First-principles data

[CCSD(T)//ωB97X-D3(BJ)] vapor-phase elimination of atomic H from AlH₂(NH₂) to give AlH(NH₂) (remark: not checked against measurements): bond dissociation energy at 0 K = 3.66 eV
[PBE0-D3(BJ)//ωB97X-D3(BJ)] gas-phase dissociation MoF5(SMe) → MoF4(SMe) + F (remark: not checked against measurements): bond dissociation energy at 0 K = 2.99 eV